Calculated properties

Formula & Symmetry & Theory & Remark & Alloy formation enthalpy from the I$\bar{4}$ parent compounds MgZn$_4$Te$_5$ and MgCd$_4$Te$_5$ [meV/atom] \\
\hline
CdZn$_3$MgTe$_5$ & P1, triclinic & HSE & doubtful: it includes the strain energy of another functional's geometry & 2.319 \\